First-principles data

* Pd1 Zn5(010) surface [Amm2], 8.4 Å film: DFT-HSE06 work function φ 4.33 eV
* Mo3 S10 Ta2 [Cm], 2D form, 2 layers: HISS work function φ 6.31 eV
* Mg8Rh2Au [C2/m], (001) surface, 6.2 Å film: DFT-r2SCAN work function φ 3.39 eV
* As1 Hf4 P1 Sb2(112̄0) surface [P3̄m1], 9.5 Å film: DFT-PBEsol work function φ 4.08 eV
* Al3 Ti2 Zn1(101̄0) surface [P6₃/mmc], 13.3 Å film: r2SCAN+rVV10 work function φ 4.23 eV
* Mo2 Nb1 Se4 Te2, neutral vacancy on the Te sublattice (VTe) in a sheet, 27-atom cell: DFT-HSE06 work function φ 5.41 eV
* Ag5 Se6 Sn1(010) surface [C2/m], 5.8 Å film: DFT-r2SCAN work function φ 4.90 eV
* Ag3 Au1 Mg1(001) surface [Cmcm], 8.1 Å film: DFT-PBEsol work function φ 4.26 eV
* Al1 Ge2 La1 Ti1(100) surface [I4̄m2], 8.1 Å film: DFT-r2SCAN work function φ 3.83 eV
* Ge1 Mo5 Nb6(001) surface [Immm], 13.5 Å film: DFT-HSE06 work function φ 4.80 eV
* Bi2 Ga1 Hf3 Zr3(101̄0) surface [P6̄2m], 6.6 Å film: DFT-HSE06 work function φ 3.75 eV
* ZrRu2Si2, (100) film, about 8 Å thick (on the ordered crystal's own axes): rMS-RPBEl work function φ 4.60 eV